Computed values

| Formula | System | Functional | Remark | E(singlet) − E(triplet) [eV] |
|---|---|---|---|---|
| gaseous WOBr⁺ | triplet, cation of: bromooxotungsten | PBE0-D3(BJ)//ωB97X-D3(BJ) | the singlet is spin-contaminated, so the true gap is probably about twice this | 0.34 |
| gaseous ZrMeF | name: fluoro(methyl)zirconium | ωB97M-V//ωB97X-D3(BJ) | the singlet is spin-contaminated, so the true gap may differ much; a ground state's spin is unsure | 0.04 |
| gaseous MeCp⁺ | triplet, cation of: methylcyclopentadienyl radical | B2GP-PLYP-D3(BJ)//ωB97X-D3(BJ) | the singlet is spin-contaminated, so the true gap may differ much; a ground state's spin is unsure | 0.21 |
| gaseous IrO2H2⁻ | triplet, anion of: dihydridodioxoiridium | PBE0-D3(BJ)//ωB97X-D3(BJ) | a ground state's spin is unsure | 0.17 |
| gaseous TaH | name: tantalum monohydride | r2SCAN-D4//ωB97X-D3(BJ) | the singlet is spin-contaminated, so the true gap is probably about twice this; a ground state's spin is unsure | 0.17 |
| gaseous Mo(CO)(PH3) | name: carbonyl(phosphine)molybdenum | PBE0-D3(BJ)//ωB97X-D3(BJ) | the singlet is spin-contaminated, so the true gap is probably about twice this; a ground state's spin is unsure; the neutral has a lower form | 0.27 |
| gaseous WOI⁺ | triplet, cation of: iodooxotungsten | B2GP-PLYP-D3(BJ)//ωB97X-D3(BJ) | the singlet is spin-contaminated, so the true gap is probably about twice this | 0.28 |
| gaseous MoCl4(OEt)⁻ | triplet, anion of: tetrachloro(ethoxo)molybdenum | ωB97M-V//ωB97X-D3(BJ) | the singlet is spin-contaminated, so the true gap is probably about twice this | 0.34 |
| gaseous TaH2Cl2⁻ | triplet, anion of: dichlorodihydridotantalum | r2SCAN-D4//ωB97X-D3(BJ) | the singlet is spin-contaminated, so the true gap is probably about twice this | 0.29 |
| gaseous Ir(NMe2) | name: (dimethylamido)iridium | ωB97M-V//ωB97X-D3(BJ) | the singlet is spin-contaminated, so the true gap is probably about twice this | 0.25 |
| gaseous Sb(SiH3) | name: (silyl)antimony | ωB97M-V//ωB97X-D3(BJ) | the singlet is spin-contaminated, so the true gap is probably about twice this | 0.26 |
| gaseous MoO2 | name: molybdenum dioxide | ωB97M-V//ωB97X-D3(BJ) | the singlet is spin-contaminated, so the true gap is probably about twice this | 0.24 |